Calculated properties

## Cs$_3$Au$_2$O$_4$ in C2, monoclinic
r2SCAN shifted to the HSE06 gap results
n$_∞$: 1.96
ε$_∞$: 3.84
refractive index at a wavelength of 589 nm: 2.03
long-wavelength birefringence: 0.278
birefringence (λ = 589 nm): 0.343
Abbe number: 16

## Rb2UTe2Se in C2/m
r2SCAN+rVV10 shifted to the HSE06 gap results
n$_∞$: 2.49
ε$_∞$: 6.19
refractive index at a wavelength of 589 nm: 3.95
long-wavelength birefringence: 0.672
birefringence (λ = 589 nm): 4.660
direct absorption onset at α = 1 μm⁻¹: 2.02 eV

## CaZr$_2$TeO$_8$ in Cmmm, orthorhombic
r2SCAN shifted to the HSE06 gap results
n$_∞$: 1.96
ε$_∞$: 3.83
refractive index at a wavelength of 589 nm: 1.99
long-wavelength birefringence: 0.106
birefringence (λ = 589 nm): 0.110
Abbe number: 39

## Rb$_3$TiCl$_6$ in C2/c, monoclinic
r2SCAN+U+rVV10 shifted to the HSE06 gap results
n$_∞$: 1.69
ε$_∞$: 2.87
refractive index at a wavelength of 589 nm: 1.72
long-wavelength birefringence: 0.014
birefringence (λ = 589 nm): 0.016
Abbe number: 32

## SmHoNCl3 in C2/m
r2SCAN+rVV10 shifted to the HSE06 gap results
n$_∞$: 2.00
ε$_∞$: 4.01
refractive index at a wavelength of 589 nm: 2.05
long-wavelength birefringence: 0.063
birefringence (λ = 589 nm): 0.073
Abbe number: 27

## alpha-hafnium tungstate
r2SCAN shifted to the HSE06 gap results
n$_∞$: 1.85
ε$_∞$: 3.44
refractive index at a wavelength of 589 nm: 1.89
Abbe number: 32
direct absorption onset at α = 1 μm⁻¹: 5.53 eV
calculated excess of the optical onset over the energy gap: 0.07 eV

## KCeAgS$_3$ in Cmcm, orthorhombic
r2SCAN+rVV10 shifted to the HSE06 gap results
n$_∞$: 2.50
ε$_∞$: 6.26
refractive index at a wavelength of 589 nm: 3.08
long-wavelength birefringence: 0.329
birefringence (λ = 589 nm): 0.921
direct absorption onset at α = 1 μm⁻¹: 2.13 eV

## C$_{13}$H$_{16}$FNO in P2$_1$, monoclinic
r2SCAN+rVV10 shifted to the HSE06 gap results
n$_∞$: 1.70
ε$_∞$: 2.88
refractive index at a wavelength of 589 nm: 1.73
long-wavelength birefringence: 0.146
birefringence (λ = 589 nm): 0.160
Abbe number: 30

## Na5Eu4Si4O16F in I-4
r2SCAN shifted to the HSE06 gap results
n$_∞$: 1.72
ε$_∞$: 2.96
refractive index at a wavelength of 589 nm: 1.76
long-wavelength birefringence: 0.012
birefringence (λ = 589 nm): 0.020
Abbe number: 21

## Ba3AsP2 in P-62m
r2SCAN+rVV10 shifted to the HSE06 gap results
n$_∞$: 2.69
ε$_∞$: 7.23
refractive index at a wavelength of 589 nm: 2.88
long-wavelength birefringence: 0.394
birefringence (λ = 589 nm): 0.316
direct absorption onset at α = 1 μm⁻¹: 1.72 eV

## C$_{18}$H$_{17}$ClN$_2$O$_2$ in P$\bar{1}$, triclinic
r2SCAN+rVV10 shifted to the HSE06 gap results
n$_∞$: 1.95
ε$_∞$: 3.79
refractive index at a wavelength of 589 nm: 2.17
long-wavelength birefringence: 0.818
birefringence (λ = 589 nm): 1.239
direct absorption onset at α = 1 μm⁻¹: 2.60 eV

## RbLiPbCl$_6$ in P312, trigonal
r2SCAN+rVV10 shifted to the HSE06 gap results
n$_∞$: 1.78
ε$_∞$: 3.18
refractive index at a wavelength of 589 nm: 1.86
long-wavelength birefringence: 0.041
birefringence (λ = 589 nm): 0.070
Abbe number: 10

## RbTl$_3$Cr$_2$Cl$_9$ in P$\bar{3}$m1, trigonal
r2SCAN+U+rVV10 shifted to the HSE06 gap results
n$_∞$: 2.63
ε$_∞$: 6.92
refractive index at a wavelength of 589 nm: 1.76
long-wavelength birefringence: 1.375
birefringence (λ = 589 nm): 0.580
direct absorption onset at α = 1 μm⁻¹: 0.52 eV

## C15H15NO3S in P-1
r2SCAN+rVV10 shifted to the HSE06 gap results
n$_∞$: 1.76
ε$_∞$: 3.09
refractive index at a wavelength of 589 nm: 1.80
long-wavelength birefringence: 0.202
birefringence (λ = 589 nm): 0.229
Abbe number: 25

## Cs$_2$NaVF$_6$ in C2/m, monoclinic
r2SCAN+U shifted to the HSE06 gap results
n$_∞$: 1.51
ε$_∞$: 2.27
refractive index at a wavelength of 589 nm: 1.52
long-wavelength birefringence: 0.004
birefringence (λ = 589 nm): 0.004
Abbe number: 81

## C8H16 in P21/c
r2SCAN+rVV10 shifted to the HSE06 gap results
n$_∞$: 1.60
ε$_∞$: 2.55
refractive index at a wavelength of 589 nm: 1.61
long-wavelength birefringence: 0.016
birefringence (λ = 589 nm): 0.017
Abbe number: 68

## Nb2Te4O13 in P-1
r2SCAN shifted to the HSE06 gap results
n$_∞$: 2.16
ε$_∞$: 4.67
refractive index at a wavelength of 589 nm: 2.24
long-wavelength birefringence: 0.173
birefringence (λ = 589 nm): 0.193
Abbe number: 21

## Li$_2$ReF$_6$ in P4$_2$/mnm, tetragonal
r2SCAN shifted to the HSE06 gap results
n$_∞$: 1.55
ε$_∞$: 2.39
refractive index at a wavelength of 589 nm: 1.56
long-wavelength birefringence: 0.034
birefringence (λ = 589 nm): 0.036
Abbe number: 69

## K$_2$NpSe$_3$ in C2/m, monoclinic
r2SCAN+rVV10 shifted to the HSE06 gap results
n$_∞$: 2.24
ε$_∞$: 5.03
refractive index at a wavelength of 589 nm: 2.43
long-wavelength birefringence: 0.140
birefringence (λ = 589 nm): 0.243
direct absorption onset at α = 1 μm⁻¹: 2.52 eV

## Dion–Jacobson layered perovskite RbLaNb$_2$O$_7$ in P4/mmm, tetragonal
r2SCAN shifted to the HSE06 gap results
n$_∞$: 2.02
ε$_∞$: 4.07
refractive index at a wavelength of 589 nm: 2.07
long-wavelength birefringence: 0.038
birefringence (λ = 589 nm): 0.032
Abbe number: 30

## CdSn$_2$Br$_6$ in R$\bar{3}$m, rhombohedral
r2SCAN+rVV10 shifted to the HSE06 gap results
n$_∞$: 2.25
ε$_∞$: 5.05
refractive index at a wavelength of 589 nm: 2.38
long-wavelength birefringence: 0.030
birefringence (λ = 589 nm): 0.030
Abbe number: 12

## C$_{10}$H$_{16}$N$_2$O$_3$S$_4$ in C2/c, monoclinic
r2SCAN+rVV10 shifted to the HSE06 gap results
n$_∞$: 1.86
ε$_∞$: 3.46
refractive index at a wavelength of 589 nm: 1.93
long-wavelength birefringence: 0.264
birefringence (λ = 589 nm): 0.321
Abbe number: 16

## PdTeO$_4$ in P2$_1$/c, monoclinic
r2SCAN shifted to the HSE06 gap results
n$_∞$: 2.80
ε$_∞$: 7.84
refractive index at a wavelength of 589 nm: 3.21
long-wavelength birefringence: 0.206
birefringence (λ = 589 nm): 1.336
direct absorption onset at α = 1 μm⁻¹: 1.30 eV

## BaHgCdBr$_6$ in P312, trigonal
r2SCAN+rVV10 shifted to the HSE06 gap results
n$_∞$: 1.94
ε$_∞$: 3.74
refractive index at a wavelength of 589 nm: 2.00
long-wavelength birefringence: 0.010
birefringence (λ = 589 nm): 0.012
Abbe number: 20

## Fr$_2$LaAgBr$_6$ in Fm$\bar{3}$m, cubic
r2SCAN+rVV10 shifted to the HSE06 gap results
n$_∞$: 1.82
ε$_∞$: 3.31
refractive index at a wavelength of 589 nm: 1.86
Abbe number: 32
direct absorption onset at α = 1 μm⁻¹: 5.13 eV
calculated excess of the optical onset over the energy gap: 0.60 eV

## SrIrSbO$_6$ in P$\bar{3}$1c, trigonal
r2SCAN shifted to the HSE06 gap results
n$_∞$: 2.52
ε$_∞$: 6.35
refractive index at a wavelength of 589 nm: 1.18
long-wavelength birefringence: 0.705
birefringence (λ = 589 nm): 1.496
direct absorption onset at α = 1 μm⁻¹: 1.52 eV

## CsRb$_2$CrF$_6$ in P$\bar{1}$, triclinic
r2SCAN+U shifted to the HSE06 gap results
n$_∞$: 1.47
ε$_∞$: 2.15
refractive index at a wavelength of 589 nm: 1.48
long-wavelength birefringence: 0.002
birefringence (λ = 589 nm): 0.003
Abbe number: 82

## CuCd$_2$GaSe$_4$ in I$\bar{4}$2m, tetragonal
r2SCAN+rVV10 shifted to the HSE06 gap results
n$_∞$: 2.67
ε$_∞$: 7.11
refractive index at a wavelength of 589 nm: 2.86
long-wavelength birefringence: 0.022
birefringence (λ = 589 nm): 0.085
direct absorption onset at α = 1 μm⁻¹: 1.42 eV

## LiTlZnTe2 in C2/m
r2SCAN+rVV10 shifted to the HSE06 gap results
n$_∞$: 2.92
ε$_∞$: 8.50
refractive index at a wavelength of 589 nm: 3.44
long-wavelength birefringence: 0.228
birefringence (λ = 589 nm): 0.419
direct absorption onset at α = 1 μm⁻¹: 2.19 eV

## KBC$_4$O$_8$ in Cmcm, orthorhombic
r2SCAN shifted to the HSE06 gap results
n$_∞$: 1.54
ε$_∞$: 2.37
refractive index at a wavelength of 589 nm: 1.55
long-wavelength birefringence: 0.249
birefringence (λ = 589 nm): 0.264
Abbe number: 52

## BaDy2PdO5 in P4/mbm
r2SCAN shifted to the HSE06 gap results
n$_∞$: 2.15
ε$_∞$: 4.61
refractive index at a wavelength of 589 nm: 2.20
long-wavelength birefringence: 0.084
birefringence (λ = 589 nm): 0.101
Abbe number: 29

## Sr4Fe4O11 in Cmmm
r2SCAN+U shifted to the HSE06 gap results
n$_∞$: 2.59
ε$_∞$: 6.70
refractive index at a wavelength of 589 nm: 3.81
long-wavelength birefringence: 0.466
birefringence (λ = 589 nm): 1.888
direct absorption onset at α = 1 μm⁻¹: 1.88 eV